Simulation summary

hydroxylated (001) face of monoclinic-phase HfO$_{2}$ bearing 7.6 bridging OH groups per square nanometer, surface O atom (bonded to 2 Hf, and to Si of the adsorbate; 0.7 Å below the adsorbate-free surface's top heavy atom; one of 2 alike) beside the adsorbed product of the step O-H* + Si2Cl6 → O-Si(SiCl3)Cl2* + HCl (SiCl3 = trichlorosilyl), surface coverage 0.95 nm⁻²; r2SCAN on r2SCAN+rVV10 geometries (remark: the product may have lower forms); Q$_{Bader}$ of O (ground state) -1.47 e; net Bader charge of the core-ionized oxygen atom, core-hole charge included -0.88 e; spread of initial-state O 1s binding-energy shifts over like sites (maximum minus minimum) 0.29 eV